Computed values

crystal & symmetry & system & functional & result & lab value \\
\hline
AgSbS$_2$ & C2 & - & rev-vdW-DF2 & net magnetic moment μ 0.00 μ_B/atom & - \\
Pd$_2$HgPb & Fm$\bar{3}$m & - & r²SCAN & net magnetic moment μ 0.00 μ_B/atom & - \\
YbPdPb & P$\bar{6}$2m & - & r²SCAN & net magnetic moment μ 0.00 μ_B/atom & - \\
SrSbF5 & Pbcm & - & r2SCAN+rVV10 with independent particles and HSE06's gap, at long wavelengths & static birefringence Δn (IPA) 0.046; n(0) (IPA) 1.62 & - \\
ScPd$_2$Be$_3$ & P6/mmm & - & PBEsol with the coupling to phonons & Sommerfeld constant γ 16.06 mJ/(mol K²) & - \\
Sn$_4$Sb$_3$ & Cmmm & - & r2SCAN+rVV10 & enthalpy of formation 0.03 eV per atom & - \\
CoCrF$_6$ & P$\bar{1}$ & - & r2SCAN+U & net magnetic moment μ 0.12 μ_B/atom & - \\
In2NbS2 & R3m & wavelength: 633, thickness: 10 & r²SCAN & colour coordinate b* 7; chroma √(a*² + b*²) 12; flat-surface solar absorptance 37 %; visible light transmittance of a film 10 nm thick 40 %; energy width of the hyperbolic regime 0.94 eV; reflectivity difference ΔR between polarisations at λ = 633 nm 29 points & - \\
Nb$_4$C$_3$H & Pm$\bar{3}$m & - & r²SCAN & enthalpy of formation -0.54 eV per atom & - \\
BaYCuS$_3$ & Cmcm & - & the Wannier-Mott model (on r2SCAN's masses and permittivity) & effective Bohr radius of the Mott-Wannier exciton 6.6 angstrom; Wannier-Mott exciton binding energy 0.181 eV & - \\
Ba$_2$BiNbO$_6$ & Fm$\bar{3}$m & - & r²SCAN & volume 15.9 Å^3/atom & - \\
InCrO$_3$ & R3c & element: Cr & r2SCAN+U+V (U and V by linear response) & maximum local magnetic moment (r2SCAN+U+V) 2.51 μB & - \\
Y$_2$WO$_6$ & C2/c & - & HSE & calculated minimum direct band gap 4.14 eV & - \\
Tl2In2Te3 & R-3m & no spin & r2SCAN+rVV10 & volume 36.2 Å^3/atom & - \\
AgScP2Se6 & P-31c & - & HSE06+D3 & calculated bandgap 2.33 eV & - \\
ordered Cd$_{0.8}$Zn$_{0.2}$Te & I$\bar{4}$ & temperature: 300, bands: hse06, carriers: electrons, doping: 19 & phonons at Γ and the response to a field (r2SCAN+rVV10) & low-frequency dielectric constant used as input to AMSET 10.5; ħω_po 21 meV & - \\
Pd$_5$InP & P4/mmm & - & r²SCAN & electron-phonon resistivity at room temperature along the direction of highest conductivity 9.47 uOhm cm; electrical resistivity anisotropy ratio (max/min) 1.59; Ziman resistivity ρ$_e$-ph at T = 77 K (r²SCAN) 2.14 uOhm cm; phonon-limited temperature coefficient of resistivity α (r2SCAN, 300 K) 0.362 % per K; τ$_{Drude}$ (300 K, r2SCAN) 33.2 fs; r2SCAN plasma frequency 3.42 eV & - \\
FeCoP & Pnma & - & r2SCAN, from the Fermi surface & mean plasma frequency 2.27 eV & - \\
TeSeO$_4$ & P2$_1$ & - & r2SCAN+rVV10 & enthalpy of formation -0.92 eV per atom & - \\
Tb4N2Se3 & C2/m & - & r²SCAN & enthalpy of formation -2.12 eV per atom & - \\
Ga3BO6 & Pnma & - & r2SCAN, averaged at 300 K & direction-averaged hole mass 4.44 mₑ & - \\
HT-K$_2$LiAlF$_6$ & - & - & r2SCAN+rVV10 & mass per unit volume 3.10 g/cm3; energy above the convex hull of competing phases 8 meV per atom; energy of cohesion 4.78 eV per atom & K2LiAlF6 (high-temperature form, P3m1): density 2.998 g/cm³ (single crystal, X-ray density, X-ray diffraction) \\
BaAuTl$_3$ & I4mm & - & r2SCAN+rVV10 & mass per unit volume 10.67 g/cm3; energy above the convex hull of competing phases 7 meV per atom; energy of cohesion 3.02 eV per atom; N(E$_F$) 0.49 per eV per atom & - \\
Ca$_2$BeSiS & R$\bar{3}$m & - & r²SCAN & calculated bandgap 0.00 eV & - \\
BiTi2NCl2 & P-3m1 & - & PET-MAD, harmonic, on a structure that the potential relaxed and DFT didn't & minimum optical mode frequency at Γ from a machine-learning force field (MLFF, imaginary modes negative) 13 1/cm; highest Γ-point phonon frequency without LO-TO splitting (machine-learning potential) 520 1/cm; MLIP-predicted frequency of the softest cell-doubling mode (negative for an unstable mode) -54 1/cm; most negative phonon frequency (MLIP, 0 if no imaginary modes) -54 1/cm; MLIP maximum phonon frequency 526 1/cm & - \\
CsLaO2 & R-3m & - & HSE & calculated minimum direct band gap 3.98 eV & - \\
PtAuSbTe$_3$ & P3m1 & - & r2SCAN+D4 & net magnetic moment μ 0.00 μ_B/atom & - \\
Ca$_2$NiIrN$_2$ & I4/mmm & - & r2SCAN+rVV10 & flat-surface solar absorptance 50 %; localised surface plasmon Q factor (−ε$_1$/ε$_2$) for 633 nm light 0.13; reflectance (633 nm) 49 % & - \\
Ta$_3$SeS$_5$ & P31m & - & r2SCAN+rVV10 & enthalpy of formation -1.14 eV per atom & - \\
Li$_3$WO$_4$ & P$\bar{1}$ & - & r²SCAN & enthalpy of formation -2.30 eV per atom & - \\
RbGaSbH & P3m1 & temperature: 300, bands: hse06, carriers: electrons, doping: 19 & phonons at Γ and the response to a field (r2SCAN) & low-frequency dielectric constant used as input to AMSET 10.9; ħω_po 20 meV & - \\
cubic K$_3$Sb & - & - & r2SCAN+rVV10 & net magnetic moment μ 0.00 μ_B/atom & - \\